First-principles data

With r2SCAN+rVV10, we obtain for orthorhombic potassium telluride (K2Te3) [Pnma] a me* along a of 0.13 m_e, an electron mass parallel to the c-axis of 0.33 m_e and an electron effective mass me* along the b direction of 13 m_e.

With r2SCAN+rVV10, we obtain for rhombohedral Bi6SiTe10 [R-3m] an in-plane (ab) electron effective mass of 0.30 m_e and an electron mass parallel to the c-axis of 3.4 m_e.

Calculations on monoclinic (CH3NH3)2NaRuBr6 [C2/m] with r2SCAN+rVV10 yield an electron effective mass me* along the b direction of 2.2 m_e, a me* along a of 12 m_e and an electron mass parallel to the c-axis of 25 m_e.

With r2SCAN+rVV10, we obtain for monoclinic ScCl3·6H2O [P21/c] an electron effective mass me* along the b direction of 31 m_e and an effective mass of electrons at an angle of 21° to the normal of the (100) plane of 42 m_e.

Calculations on triclinic rubidium copper tin chloride (RbCu2SnCl8) [P-1] with r2SCAN+rVV10 yield an electron effective mass me* along the b direction of 5.4 m_e and an effective mass of electrons at an angle of 4° to the normal of the (100) plane of 33 m_e.

With DFT-r2SCAN, we obtain for tetragonal Li2GaBS4 [I-4] an in-plane (ab) electron effective mass of 0.51 m_e and an electron mass parallel to the c-axis of 0.41 m_e.

With DFT-r2SCAN, we obtain for rhombohedral BaCN2 [R-3m] an in-plane (ab) electron effective mass of 0.58 m_e and an electron mass parallel to the c-axis of 0.61 m_e.

With r2SCAN+rVV10, we obtain for triclinic C24H22K2O12P4 [P-1] a me* along a of 3.7 m_e.

With DFT-r2SCAN, we obtain for rhombohedral cesium gold fluoride (CsAuF6) [R-3] an in-plane (ab) electron effective mass of 8.2 m_e and an electron mass parallel to the c-axis of 17 m_e.

With r2SCAN+rVV10, we obtain for Bi3SeCl7 [P3m1] an in-plane (ab) electron effective mass of 0.39 m_e and an electron mass parallel to the c-axis of 5.3 m_e.

With DFT-r2SCAN, we obtain for orthorhombic ordered Zr0.5Ti0.5O2 [Cmmm] a me* along a of 0.95 m_e, an electron mass parallel to the c-axis of 1.0 m_e and an electron effective mass me* along the b direction of 2.1 m_e.

Calculations on monoclinic Ba2CaCuNi2F14 [Cc] with r2SCAN+U yield an electron effective mass me* along the b direction of 9.5 m_e.

Calculations on orthorhombic barium silver sulfide (BaAg2S2) [Pnma] with DFT-r2SCAN yield an electron effective mass me* along the b direction of 0.21 m_e, an electron mass parallel to the c-axis of 0.30 m_e and a me* along a of 0.32 m_e.

Calculations on monoclinic C2H12Br4HgN2O [P21/m] with r2SCAN+rVV10 yield an electron effective mass me* along the b direction of 0.60 m_e, an effective mass of electrons at an angle of 4° to the normal of the (100) plane of 0.69 m_e and an electron effective mass along a direction 4° from [001] of 1.0 m_e.

With DFT-r2SCAN, we obtain for monoclinic SrHf(PO4)2 [C2/c] an electron effective mass me* along the b direction of 1.6 m_e, an electron mass 9° off the ab-plane normal of 6.8 m_e and a me* (9° from [100]) of 8.0 m_e.

Calculations on monoclinic Cs2ThBr4F2 [C2/m] with r2SCAN+rVV10 yield an electron effective mass me* along the b direction of 1.7 m_e, a me* at 18° from [10−1] of 2.0 m_e and a me* at 20° from [101] of 15 m_e.